Computed values

rSCAN gives the monoclinic Sn5MgTe6 (010) surface [C2/m] (19.8 Å thick layer) an ionization potential of 4.70 eV. HSE06 predicts that a neutral vacancy on the Pd sublattice (site 2 of 3) in tetragonal Pd4La2Sb3As [P-4m2] (30-atom supercell, elemental reference states) (remark: doubtful: it includes the strain energy of another functional's geometry) has a formation energy of 1.62 eV. PBEsol gives a neutral As-on-I antisite defect in trigonal MnTlAsI6 [P312] (27-atom host supercell) a mean outward shift of the defect site's first shell of neighbours of -0.153 Å and a largest shift of a host atom of 0.753 Å. HSE06 predicts that stannite Cu2HgGeS4 [I-42m] has a calculated widest gap near the Fermi level of 1.122 eV and a calculated gap between filled and empty levels of 1.122 eV. When Cu2HgGeS4 (high-temperature orthorhombic, Pmn21) is measured, the band gap is 1.6 eV. HSE06 gives Hg substituting for Ag (site 2 of 4) in triclinic VAgO3 [P1] (sublattice concentration 1/8) (remark: doubtful: it includes the strain energy of another functional's geometry) a substitution energy of 0.95 eV. HSE12s predicts that Zn substituting for Al (site 2 of 2) in V12Al3Ge [Pmmm] (1 in 6) has a density of states within about 0.4 eV of the Fermi level of 0.774 states/eV per atom. HSE06 predicts that the (010) surface of In2B2PAs3 [Cm] (9.3 Å film) has a calculated smallest direct gap of 1.068 eV. PBEsol gives monoclinic CoRu3Mo2 [Cm] a volume of 13.5 Å³ per atom. HSEsol gives neutral Kr in an interstitial position in tetragonal Al5Ir [I4/mcm] (24-atom host supercell) a density of states within about 0.4 eV of the Fermi level of 0.202 states/eV per atom. r2SCAN predicts that monoclinic Sn2Pt [P21/c] has a shortest distance between two atoms of 2.665 Å. PBEsol gives the ζ′-SnAu5 (10-10) surface (4.4 Å thick layer) a surface energy of 0.97 J/m². BEEF-vdW predicts that a freestanding sheet of monoclinic MnTiS4 [P2/m] (layer number N = 1) has a cleavage energy of 0.23 J/m². r2SCAN gives P substituting for Te in Sc3As2Te [P63/mmc] (1 in 8) a density of states within about 0.4 eV of the Fermi level of 0.285 states/eV per atom. rMS-RPBEl predicts that the cubic IrFeTi2 (110) surface [Fm-3m] (8.5 Å thick layer) has a calculated band gap of 0.00 eV. HSE06 predicts that trigonal IrLaSbO6 [P312] (remark: doubtful: it includes the strain energy of another functional's geometry) has a formation energy of -1.84 eV per atom. PBEsol gives the rhombohedral CrSrF6 (11-20) surface [R-3m] (10.7 Å thick layer) a density of states within about 0.2 eV of the Fermi level of 0.877 states/eV per atom and a largest spin moment on one atom of 1.732 μB. r²SCAN+D3(BJ)-ATM gives the trigonal Ga2In2PSb3 (11-20) surface [P3m1] (4.3 Å thick layer) a calculated band gap of 1.71 eV. r2SCAN predicts that S substituting for O (site 1 of 4) in Nb2TiVO8 [Imm2] (1 in 24) has a density of states within about 0.4 eV of the Fermi level of 0.285 states/eV per atom, a spin polarisation near the Fermi level of 65.29 %, a net spin moment of the cell of 8.998 μB and a largest spin moment on one atom of 1.928 μB. r2SCAN gives monoclinic Ti2HfMg3N6 [C2/m] (remark: doubtful) a mean electron effective mass of 0.44 electron masses. HSE06+D3 gives a freestanding sheet of lizardite-1T (Mg3H4Si2O9) (2L) (remark: doubtful) an electron affinity of 0.62 eV. vdW-DF-cx gives the (001) surface of Ti2Pt3 [Cmcm] (9.2 Å film) a density of states within about 0.2 eV of the Fermi level of 0.668 states/eV per atom. LDA predicts that Zn substituting for Al in hexagonal Al3Cu3Ni2 [P-62m] (sublattice concentration 1/9) has a density of states within about 0.4 eV of the Fermi level of 0.325 states/eV per atom. PBEsol predicts that Mg substituting for Ca in tetragonal Al4IrCaSi2 [P4/mmm] (sublattice concentration 1/4) has a substitution energy of 1.96 eV. HSE06 predicts that tetragonal RuIr2TaSi2 [I4mm] has a highest zone-centre vibration of the computed cell of 471.2 cm⁻¹ and an energy of mixing from TaRu3Si2 and TaIr3Si2 in the P4/mmm structure of -116.8 meV/atom. r2SCAN gives the rhombohedral Au6PdBa2Si (11-20) surface [R-3m] (9.9 Å thick layer) a surface energy of 0.67 J/m². revTPSS predicts that rhombohedral Al3In2P5 [R3m] has a calculated smallest direct gap of 1.706 eV. HISS gives tetragonal AlPt5Hf [P4/mmm] a density of states within about 0.4 eV of the Fermi level of 0.220 states/eV per atom. r2SCAN gives WAlO4 [I41/a] a lattice constant a of 9.104 Å, a lattice constant c of 5.875 Å, a density of 7.497 g/cm³, a mean distance to the nearest neighbour of 1.915 Å and a mean distance from Al to its 6 nearest neighbours of 1.926 Å. In experiments on WAlO4 (C2/m), the density is 7.69 g/cm³ (single crystal). LDA gives the tetragonal Ga2ZnTi5 (100) surface [I4/mmm] (4.0 Å thick layer) (remark: doubtful: it includes the strain energy of another functional's geometry) a surface energy of 2.07 J/m². PBEsol gives the (101) surface of NbCrN [P4/nmm] (8.3 Å film) a surface energy of 3.67 J/m². r²SCAN+rVV10 predicts that the rhombohedral CoRh4 (11-20) surface [R-3m] (6.6 Å thick layer) has a net magnetic moment of 0.88 μB per atom. HLE17 predicts that a freestanding sheet of trigonal BiSeBr [P3m1] (4L) has a mean electron effective mass of 0.33 electron masses.